Computed values

Compound	Symmetry	Functional	Computed band gap [eV]
Ti4CdSb	P-6m2	MS2	0.00